DFT results

r2SCAN gives MgFeF6 (R-3) (remark: doubtful: two programs disagree under PBEsol) a density of states within about 0.2 eV of the Fermi level of 0.611 states/eV per atom and a spin polarisation near the Fermi level of 100 %. r2SCAN predicts that W$_4$MoC$_4$ (I4/m) (in the Ta$_4$MoC$_4$ lattice) has a density of states within about 0.2 eV of the Fermi level of 0.466 states/eV per atom. HSE03 gives CsIn$_5$Bi$_2$ (P3m1) (in the CsNa$_5$Bi$_2$ lattice) a density of states within about 0.2 eV of the Fermi level of 0.564 states/eV per atom. r2SCAN gives Cu$_2$ZnGeSe$_3$Te (Cm) (in the Cu$_2$CdGeSe$_3$Te lattice) a density of states within about 0.2 eV of the Fermi level of 0.054 states/eV per atom. SCAN+rVV10 gives VNb$_2$W$_3$ (P4/mmm) a density of states within about 0.2 eV of the Fermi level of 0.678 states/eV per atom. LDA+SOC predicts that MgTiRuIr (F$\bar{4}$3m) ((111) plane strained biaxially by +2%) has a density of states within about 0.2 eV of the Fermi level of 0.742 states/eV per atom and a mean Fermi velocity of 4.024 10⁵ m/s. vdW-DF-cx gives Sc2N (P63mc) a density of states within about 0.2 eV of the Fermi level of 0.779 states/eV per atom. BEEF-vdW predicts that 1T-niobium ditelluride (at p = 1 GPa) has a density of states within about 0.2 eV of the Fermi level of 0.701 states/eV per atom and a mean Fermi velocity of 4.196 10⁵ m/s. PBEsol predicts that SnGe (F$\bar{4}$3m) (at p = 1.5 GPa) has a density of states within about 0.2 eV of the Fermi level of 0.036 states/eV per atom. LDA gives MnCd$_3$O$_4$ (Pmmm) (in the MgCd$_3$O$_4$ lattice) a density of states within about 0.2 eV of the Fermi level of 0.151 states/eV per atom, a spin polarisation near the Fermi level of 85.00 % and a largest spin moment on one atom of 4.644 μB. HSE06 gives Mo$_2$Rh (Fd$\bar{3}$m) a density of states within about 0.2 eV of the Fermi level of 0.448 states/eV per atom. HSE06 predicts that Ag$_9$Li (P4/mmm) (remark: doubtful: it relaxed to a cell whose proportions differ from the given one's by over 8%) has a density of states within about 0.2 eV of the Fermi level of 0.247 states/eV per atom. HSE12 gives Ti$_6$N (Cmmm) a density of states within about 0.2 eV of the Fermi level of 0.261 states/eV per atom, a shear modulus (Hill average) of 107.7 GPa, a Young's modulus (Hill average) of 260.0 GPa, a Poisson's ratio (Hill average) of 0.207, a longitudinal speed of sound in a polycrystal of 7.817 km/s and a transverse speed of sound in a polycrystal of 4.751 km/s. r2SCAN gives CrAl (Cmcm) a density of states within about 0.2 eV of the Fermi level of 0.726 states/eV per atom, a mean Fermi velocity of 2.698 10⁵ m/s, a spin polarisation near the Fermi level of 35.05 % and a largest spin moment on one atom of 1.078 μB. rVV10 gives Ti3S3Se2Te (R3) (at 1 GPa) a density of states within about 0.2 eV of the Fermi level of 0.349 states/eV per atom. r2SCAN predicts that HfMo5 (P4/mmm) has a density of states within about 0.2 eV of the Fermi level of 0.491 states/eV per atom, a Drude plasma energy (mean over directions) of 6.205 eV, a Drude plasma energy (in the basal plane) of 6.603 eV, a Drude plasma energy (along c) of 5.320 eV, a resistivity times mean free path, ρλ (mean over directions) of 9.823 10⁻¹⁶ Ω m² and a resistivity times mean free path, ρλ (in the basal plane) of 8.799 10⁻¹⁶ Ω m². PBEsol gives YPt$_4$In (F$\bar{4}$3m) a density of states within about 0.2 eV of the Fermi level of 0.571 states/eV per atom, a shear modulus (Hill average) of 66.91 GPa, a Young's modulus (Hill average) of 179.2 GPa, an elastic constant C11 of 246.9 GPa, an elastic constant C12 of 154.8 GPa and an elastic constant C44 of 85.98 GPa. SOGGA11 predicts that SrAu2Cd (R-3m) (on the lattice of SrAu2In) has a density of states within about 0.2 eV of the Fermi level of 0.430 states/eV per atom and a mean Fermi velocity of 8.195 10⁵ m/s. WC predicts that TaZr$_3$C$_4$ (Pm$\bar{3}$m) has a density of states within about 0.2 eV of the Fermi level of 0.215 states/eV per atom. r2SCAN+SOC predicts that LaAg4In (Cmmm) has a density of states within about 0.2 eV of the Fermi level of 0.450 states/eV per atom. r2SCAN predicts that W2GaC (R3m) (-1.2% biaxial strain in the (0001) plane) has a density of states within about 0.2 eV of the Fermi level of 0.555 states/eV per atom, a mean Fermi velocity of 4.101 10⁵ m/s, an energy relative to the unstrained cell of 0.915 meV/atom and a mean in-plane stress, positive in tension of -0.016 GPa. LDA gives Ba2CuAgGe6 (Amm2) a density of states within about 0.2 eV of the Fermi level of 0.224 states/eV per atom. PBEsol gives Ca2YS3 (P-3m1) a density of states within about 0.2 eV of the Fermi level of 0.215 states/eV per atom, a shear modulus (Hill average) of 49.01 GPa, a Young's modulus (Hill average) of 120.4 GPa, an elastic constant C11 of 136.3 GPa, an elastic constant C12 of 36.33 GPa and an elastic constant C13 of 49.00 GPa. HSE06 predicts that CuSiP2 (I-42d) has a density of states within about 0.2 eV of the Fermi level of 0.459 states/eV per atom.